the aqueous cleavage of the Si-N bond of Si(OH)3-NHSi(NH2)3 (a cluster model of silicon nitride) by HF, 3 further explicit waters, etchant at 1 mol/L, associative path by PBE0-D3(BJ)/SMD//B3LYP-D4 (remark: this method missed its lab check) -> Gibbs energy of the reactant complex relative to the separated reactants (25 °C) -18.8 kJ/mol, Gibbs energy of the first transition state relative to the separated reactants (Si-F forms, 25 °C) 38.1 kJ/mol, Gibbs energy of the intermediate relative to the separated reactants (adduct, 25 °C) -10.7 kJ/mol, Gibbs energy of the second transition state relative to the separated reactants (Si-N breaks, 25 °C) -5.7 kJ/mol, Gibbs energy of the product complex relative to the separated reactants (25 °C) -36.1 kJ/mol
breaking of the Si-Ge bond in a cluster model of SiGe, SiH2(GeH3)-GeH3, on reaction with HF in the aqueous phase, 6 added explicit waters, c(etchant) = 1 mol/L, along the associative path by ωB97M-V/SMD//B3LYP-D4 (remark: this method missed its lab check) -> Gibbs energy of the reactant complex relative to the separated reactants (25 °C) 28.3 kJ/mol, Gibbs energy of the first transition state relative to the separated reactants (Si-F forms, 25 °C) 69.3 kJ/mol, Gibbs energy of the first intermediate relative to the separated reactants (adduct, 25 °C) 65.0 kJ/mol, Gibbs energy of the second intermediate relative to the separated reactants (with the bond broken and a new group on the center, 25 °C) 86.5 kJ/mol, Gibbs energy of the product complex relative to the separated reactants (25 °C) -32.6 kJ/mol
aqueous oxidation of the Ge-H bond of GeH2(SiH3)-H (a SiGe cluster model) by H2O2 with F⁻, one-step oxidation mechanism, with 3 additional explicit waters, etchant as a preformed complex at 1 M by PBE0-D3(BJ)/SMD//B3LYP-D4 (remark: this method missed its lab check) -> Gibbs energy of the reactant complex relative to the separated reactants (25 °C) 23.5 kJ/mol, Gibbs energy of the transition state relative to the separated reactants (Ge-O forms, H-O forms, Ge-H breaks, O-O breaks and H transfer, 25 °C) 132.5 kJ/mol, Gibbs energy of the product complex relative to the separated reactants (25 °C) -341.9 kJ/mol
aqueous-phase Si–O bond scission in the SiO2 cluster model Si(OH)F2-OSi(OH)3 by HF in the presence of HCl, 3 more waters included explicitly, 1 mol dm⁻³ etchant with its components already associated, proceeds associatively by LC-ωPBE-D3(BJ)/SMD//B3LYP-D4 (remark: this method missed its lab check) -> Gibbs energy of the reactant complex relative to the separated reactants (25 °C) 18.1 kJ/mol, Gibbs energy of the first transition state relative to the separated reactants (Si-F forms, 25 °C) 40.4 kJ/mol, Gibbs energy of the first intermediate relative to the separated reactants (adduct, 25 °C) 18.3 kJ/mol, Gibbs energy of the second transition state relative to the separated reactants (H transfer, 25 °C) 27.8 kJ/mol, Gibbs energy of the second intermediate relative to the separated reactants (adduct, 25 °C) 28.4 kJ/mol, Gibbs energy of the third transition state relative to the separated reactants (Si-O breaks, 25 °C) 38.2 kJ/mol
rupture of the Ti–N linkage of Ti(OH)3-NHTi(OH)3, a molecular model of the oxidised titanium nitride surface, by the Cl⁻ anion in aqueous medium, 3 added explicit waters, c(etchant) = 1 mol/L, via initial addition of the new group to the metal by ωB97M-V/C-PCM//B3LYP-D4 (remark: this method missed its lab check; includes the metal's uptake of water; the metal may hold too few waters; forms with a further bridge, which can be much lower, were left out) -> Gibbs energy of the reactant complex relative to the separated reactants (25 °C) -33.6 kJ/mol, Gibbs energy of the first transition state relative to the separated reactants (Ti-Cl forms, 25 °C) -14.6 kJ/mol, Gibbs energy of the intermediate relative to the separated reactants (with the bond whole and a new group other than water on the metal, 25 °C) -22.3 kJ/mol, Gibbs energy of the second transition state relative to the separated reactants (Ti-N breaks, 25 °C) -2.9 kJ/mol, Gibbs energy of the product complex relative to the separated reactants (25 °C) -84.5 kJ/mol
aqueous cleavage of the Si-O bond of Si(OH)3-OPO(OH)2 (a cluster model of phosphosilicate glass) by HO2⁻ (keeping its O-O bond), 3 added explicit waters, c(etchant) = 1 mol/L, along the associative path by PBE0-D3(BJ)/SMD//B3LYP-D4 (remark: this method missed its lab check) -> Gibbs energy of the reactant complex relative to the separated reactants (25 °C) -98.5 kJ/mol, Gibbs energy of the first transition state relative to the separated reactants (Si-O forms and 2 H transfers, 25 °C) -33.0 kJ/mol, Gibbs energy of the intermediate relative to the separated reactants (adduct, 25 °C) -50.6 kJ/mol, Gibbs energy of the second transition state relative to the separated reactants (Si-O breaks, 25 °C) -39.0 kJ/mol, Gibbs energy of the product complex relative to the separated reactants (25 °C) -77.0 kJ/mol
the aqueous cleavage of the Ge-Ge bond of Ge(GeH3)(OH)2-GeH3 (a cluster model of germanium) by two HF, 3 further explicit waters, etchant at 1 mol/L, its parts already together, associative path by ωB97M-V/SMD//B3LYP-D4 (remark: this method missed its lab check) -> Gibbs energy of the reactant complex relative to the separated reactants (25 °C) 16.4 kJ/mol, Gibbs energy of the product complex relative to the separated reactants (25 °C) -3.2 kJ/mol
aqueous-phase peracetic acid oxidation of the Si-Ge bond in a Si(OH)3-Ge(SiH3)3 cluster representing SiGe, 3 additional explicit water molecules, 1 M etchant, stepwise oxidation by r2SCAN-D4/SMD//B3LYP-D4 (remark: this method missed its lab check) -> Gibbs energy of the reactant complex relative to the separated reactants (25 °C) 11.2 kJ/mol, Gibbs energy of the first transition state relative to the separated reactants (Si-O forms and H transfer, 25 °C) 59.2 kJ/mol, Gibbs energy of the intermediate relative to the separated reactants (adduct, 25 °C) 40.8 kJ/mol, Gibbs energy of the second transition state relative to the separated reactants (Ge-O forms, Si-Ge breaks and O-O breaks, 25 °C) 34.1 kJ/mol, Gibbs energy of the product complex relative to the separated reactants (25 °C) -432.5 kJ/mol
Ge–Ge bond cleavage by water in the Ge cluster model Ge(GeH3)(OH)F-GeH3 in the aqueous phase, associative pathway in pure water, 3 extra explicit H2O by LC-ωPBE-D3(BJ)/SMD//B3LYP-D4 (remark: this method missed its lab check) -> Gibbs energy of the reactant complex relative to the separated reactants (25 °C) 16.3 kJ/mol, Gibbs energy of the first intermediate relative to the separated reactants (adduct, 25 °C) 71.2 kJ/mol, Gibbs energy of the second transition state relative to the separated reactants (Ge-Ge breaks, 25 °C) 151.8 kJ/mol, Gibbs energy of the second intermediate relative to the separated reactants (with the bond broken and a new group on the center, 25 °C) 146.4 kJ/mol, Gibbs energy of the product complex relative to the separated reactants (25 °C) 10.3 kJ/mol
Si–Br bond scission by HF2⁻(aq) in the Si(SiH3)3–Br cluster representing a halogen-etched Si surface, 6 added explicit waters, c(etchant) = 1 mol/L, along the associative path by ωB97M-V/C-PCM//B3LYP-D4 (remark: this method missed its lab check) -> Gibbs energy of the reactant complex relative to the separated reactants (25 °C) 22.2 kJ/mol, Gibbs energy of the first transition state relative to the separated reactants (Si-F forms, 25 °C) 24.4 kJ/mol, Gibbs energy of the intermediate relative to the separated reactants (adduct, 25 °C) -21.7 kJ/mol, Gibbs energy of the product complex relative to the separated reactants (25 °C) -17.0 kJ/mol
breaking of the Al-As bond in a cluster model of AlAs, Al(OH)2(H2O)-AsH2, on reaction with HF in the aqueous phase, 3 added explicit waters, c(etchant) = 1 mol/L, via initial addition of the new group to the metal by ωB97M-V/C-PCM//B3LYP-D4 (remark: this method missed its lab check; includes the metal's uptake of water; the metal may hold too few waters) -> Gibbs energy of the reactant complex relative to the separated reactants (25 °C) -20.1 kJ/mol, Gibbs energy of the first transition state relative to the separated reactants (Al-F forms and 2 H transfers, 25 °C) 5.5 kJ/mol, Gibbs energy of the first intermediate relative to the separated reactants (with the bond whole and a new group other than water on the metal, 25 °C) -55.9 kJ/mol, Gibbs energy of the second transition state relative to the separated reactants (2 H transfers, 25 °C) 1.4 kJ/mol, Gibbs energy of the second intermediate relative to the separated reactants (with the bond whole and a new group other than water on the metal, 25 °C) -57.7 kJ/mol, Gibbs energy of the third transition state relative to the separated reactants (Al-As breaks, 25 °C) -61.4 kJ/mol
aqueous-phase hydrolysis of the Hf-O linkage by water in the Hf(OH)F2-OHf(OH)3 cluster representing HfO2, hydrolysis in pure water, 3 additional explicit water molecules by ωB97M-V/C-PCM//B3LYP-D4 (remark: this method missed its lab check; includes the metal's uptake of water; the metal may hold too few waters; forms with a further bridge, which can be much lower, were left out) -> Gibbs energy of the reactant complex relative to the separated reactants (25 °C) -185.8 kJ/mol, Gibbs energy of the transition state relative to the separated reactants (Hf-O breaks, 25 °C) -112.7 kJ/mol, Gibbs energy of the product complex relative to the separated reactants (25 °C) -137.9 kJ/mol
breaking of the Si-O bond in a cluster model of SiO2, Si(OSiH3)F2-OSiH3, on reaction with OH⁻ in the aqueous phase, 4 added explicit waters, c(etchant) = 1 mol/L, along the associative path by LC-ωPBE-D3(BJ)/SMD//B3LYP-D4 (remark: this method missed its lab check) -> Gibbs energy of the reactant complex relative to the separated reactants (25 °C) 34.5 kJ/mol, Gibbs energy of the first transition state relative to the separated reactants (Si-O forms and H transfer, 25 °C) 37.8 kJ/mol, Gibbs energy of the intermediate relative to the separated reactants (adduct, 25 °C) -47.2 kJ/mol, Gibbs energy of the second transition state relative to the separated reactants (Si-O breaks, 25 °C) 20.0 kJ/mol, Gibbs energy of the product complex relative to the separated reactants (25 °C) -38.0 kJ/mol
breaking of the Hf-O bond in a cluster model of HfO2, Hf(OH)3-OHf(OH)3, on reaction with H3PO4 in the aqueous phase, 4 added explicit waters, c(etchant) = 1 mol/L, via initial addition of the new group to the metal by ωB97M-V/SMD//B3LYP-D4 (remark: this method missed its lab check; includes the metal's uptake of water; the metal may hold too few waters; forms with a further bridge, which can be much lower, were left out) -> Gibbs energy of the reactant complex relative to the separated reactants (25 °C) -151.8 kJ/mol, Gibbs energy of the first transition state relative to the separated reactants (Hf-O forms, 25 °C) -110.3 kJ/mol, Gibbs energy of the first intermediate relative to the separated reactants (with the bond whole and a new group other than water on the metal, 25 °C) -166.9 kJ/mol, Gibbs energy of the second intermediate relative to the separated reactants (with the bond whole and a new group other than water on the metal, 25 °C) -120.7 kJ/mol, Gibbs energy of the third transition state relative to the separated reactants (Hf-O breaks, 25 °C) -115.5 kJ/mol, Gibbs energy of the product complex relative to the separated reactants (25 °C) -149.2 kJ/mol
reaction SiF3-SiH2OH + HF2⁻ (Si-Si cleavage, aqueous, Si cluster model), 3 added explicit waters, c(etchant) = 1 mol/L, along the associative path by ωB97M-V/SMD//B3LYP-D4 (remark: this method missed its lab check) -> Gibbs energy of the reactant complex relative to the separated reactants (25 °C) 2.3 kJ/mol, Gibbs energy of the first transition state relative to the separated reactants (Si-F forms, 25 °C) 3.3 kJ/mol, Gibbs energy of the first intermediate relative to the separated reactants (adduct, 25 °C) -26.7 kJ/mol, Gibbs energy of the second transition state relative to the separated reactants (Si-F forms and H transfer, 25 °C) -5.5 kJ/mol, Gibbs energy of the second intermediate relative to the separated reactants (adduct, 25 °C) -15.5 kJ/mol, Gibbs energy of the third transition state relative to the separated reactants (Si-Si breaks, 25 °C) 21.4 kJ/mol
breaking of the Ge-Si bond in a cluster model of SiGe, GeH2F-SiH3, on reaction with OH⁻ in the aqueous phase, 3 added explicit waters, c(etchant) = 1 mol/L, along the associative path by r2SCAN-D4/SMD//B3LYP-D4 (remark: this method missed its lab check) -> Gibbs energy of the reactant complex relative to the separated reactants (25 °C) 28.3 kJ/mol, Gibbs energy of the first intermediate relative to the separated reactants (adduct, 25 °C) -8.6 kJ/mol, Gibbs energy of the second intermediate relative to the separated reactants (with the bond broken and a new group on the center, 25 °C) 73.8 kJ/mol, Gibbs energy of the third intermediate relative to the separated reactants (with the bond broken and a new group on the center, 25 °C) 77.9 kJ/mol, Gibbs energy of the fourth transition state relative to the separated reactants (H transfer, 25 °C) 74.1 kJ/mol, Gibbs energy of the product complex relative to the separated reactants (25 °C) -24.1 kJ/mol
the aqueous cleavage of the Si-O bond of Si(CH3)(OH)2-OSiH3 (a cluster model of a low-k organosilicate) by F⁻, no further explicit waters, etchant at 1 mol/L, associative path by ωB97M-V/SMD//B3LYP-D4 (remark: this method missed its lab check; with so few waters the separated reactants lie too high, so the etchant seems too reactive) -> Gibbs energy of the reactant complex relative to the separated reactants (25 °C) -38.4 kJ/mol, Gibbs energy of the first transition state relative to the separated reactants (Si-F forms, 25 °C) -10.3 kJ/mol, Gibbs energy of the intermediate relative to the separated reactants (adduct, 25 °C) -32.9 kJ/mol, Gibbs energy of the second transition state relative to the separated reactants (Si-O breaks, 25 °C) -4.7 kJ/mol, Gibbs energy of the product complex relative to the separated reactants (25 °C) -29.6 kJ/mol
aqueous oxidation of the Ge-Ge bond of Ge(OGeH3)(GeH3)2-GeH3 (a cluster model of germanium under its native oxide) by H2O2, oxidation in a single elementary step, 1 molar etchant, 3 more waters included explicitly by r2SCAN-D4/SMD//B3LYP-D4 (remark: this method missed its lab check) -> Gibbs energy of the reactant complex relative to the separated reactants (25 °C) 14.6 kJ/mol, Gibbs energy of the transition state relative to the separated reactants (2 Ge-O bonds form, Ge-Ge breaks and O-O breaks, 25 °C) 109.5 kJ/mol, Gibbs energy of the product complex relative to the separated reactants (25 °C) -345.9 kJ/mol
Y-O bond-breaking step in the wet etch of Y(OH)2(H2O)-OSi(OH)3 (cluster model of Y silicate) by aqueous HF with H3O⁺, 1 M pre-complexed etchant, +3 explicit H2O, new metal-ligand bond forms first by r2SCAN-D4/SMD//B3LYP-D4 (remark: this method missed its lab check; includes the metal's uptake of water; the metal may hold too few waters; forms with a further bridge, which can be much lower, were left out) -> Gibbs energy of the reactant complex relative to the separated reactants (25 °C) -155.7 kJ/mol, Gibbs energy of the first transition state relative to the separated reactants (Y-F forms, 25 °C) -133.4 kJ/mol, Gibbs energy of the intermediate relative to the separated reactants (with the bond whole and a new group other than water on the metal, 25 °C) -168.4 kJ/mol, Gibbs energy of the second transition state relative to the separated reactants (Y-O breaks, 25 °C) -126.1 kJ/mol, Gibbs energy of the product complex relative to the separated reactants (25 °C) -145.0 kJ/mol
oxidation of the Ge-H bond of GeH3-H by H2O2 in aqueous NH3, one-step oxidation mechanism, with 3 additional explicit waters, etchant as a preformed complex at 1 M by LC-ωPBE-D3(BJ)/SMD//B3LYP-D4 (remark: this method missed its lab check) -> Gibbs energy of the reactant complex relative to the separated reactants (25 °C) 23.5 kJ/mol, Gibbs energy of the transition state relative to the separated reactants (Ge-O forms, H-O forms, Ge-H breaks, O-O breaks and H transfer, 25 °C) 186.3 kJ/mol, Gibbs energy of the product complex relative to the separated reactants (25 °C) -335.0 kJ/mol
the aqueous oxidation of the Ge-Si bond of GeH(OH)2-SiH3 (a cluster model of SiGe) by H2SO5, 3 further explicit waters, etchant at 1 mol/L, its parts already together, multistep oxidation by LC-ωPBE-D3(BJ)/SMD//B3LYP-D4 (remark: this method missed its lab check) -> Gibbs energy of the reactant complex relative to the separated reactants (25 °C) 1.8 kJ/mol, Gibbs energy of the first transition state relative to the separated reactants (Si-O forms and 2 H transfers, 25 °C) 75.5 kJ/mol, Gibbs energy of the first intermediate relative to the separated reactants (with the bond whole, 25 °C) 84.6 kJ/mol, Gibbs energy of the second transition state relative to the separated reactants (Ge-Si breaks and H transfer, 25 °C) 86.6 kJ/mol, Gibbs energy of the second intermediate relative to the separated reactants (with the bond broken and nothing in its place, 25 °C) 34.0 kJ/mol, Gibbs energy of the third transition state relative to the separated reactants (Ge-O forms, O-O breaks and 3 H transfers, 25 °C) 86.8 kJ/mol
the aqueous cleavage of the Si-H bond of SiH2(GeH3)-H (a cluster model of SiGe) by OH⁻ with N(CH3)4⁺, 3 further explicit waters, etchant at 1 mol/L, its parts already together, associative path by ωB97M-V/C-PCM//B3LYP-D4 (remark: this method missed its lab check) -> Gibbs energy of the reactant complex relative to the separated reactants (25 °C) 35.7 kJ/mol, Gibbs energy of the first transition state relative to the separated reactants (Si-O forms, 25 °C) 36.1 kJ/mol, Gibbs energy of the first intermediate relative to the separated reactants (adduct, 25 °C) 0.8 kJ/mol, Gibbs energy of the second transition state relative to the separated reactants (Si-H breaks, 25 °C) 58.5 kJ/mol, Gibbs energy of the second intermediate relative to the separated reactants (with the bond broken and a new group on the center, 25 °C) 42.8 kJ/mol, Gibbs energy of the product complex relative to the separated reactants (25 °C) -68.5 kJ/mol
the aqueous cleavage of the Ga-O bond of Ga(OH)2(H2O)-OGa(OH)2(H2O) (a cluster model of Ga2O3) by H3PO4, 3 further explicit waters, etchant at 1 mol/L, a path on which the metal first binds the new group by r2SCAN-D4/SMD//B3LYP-D4 (remark: this method missed its lab check; includes the metal's uptake of water; the metal may hold too few waters; forms with a further bridge, which can be much lower, were left out) -> Gibbs energy of the reactant complex relative to the separated reactants (25 °C) -46.5 kJ/mol, Gibbs energy of the first transition state relative to the separated reactants (Ga-O forms, 25 °C) -26.9 kJ/mol, Gibbs energy of the second transition state relative to the separated reactants (Ga-O breaks, 25 °C) -31.0 kJ/mol, Gibbs energy of the product complex relative to the separated reactants (25 °C) -54.3 kJ/mol
Ge-Ge bond-breaking attack of OH⁻(aq) on the Ge(GeH3)(OH)2-GeH3 cluster model of germanium, 6 added explicit waters, c(etchant) = 1 mol/L, along the associative path by ωB97M-V/SMD//B3LYP-D4 (remark: this method missed its lab check) -> Gibbs energy of the reactant complex relative to the separated reactants (25 °C) 2.8 kJ/mol, Gibbs energy of the first transition state relative to the separated reactants (Ge-O forms and H transfer, 25 °C) 33.3 kJ/mol, Gibbs energy of the first intermediate relative to the separated reactants (adduct, 25 °C) 13.3 kJ/mol, Gibbs energy of the second transition state relative to the separated reactants (Ge-Ge breaks, 25 °C) 52.9 kJ/mol, Gibbs energy of the second intermediate relative to the separated reactants (with the bond broken and a new group on the center, 25 °C) 43.8 kJ/mol, Gibbs energy of the third transition state relative to the separated reactants (H transfer, 25 °C) 65.7 kJ/mol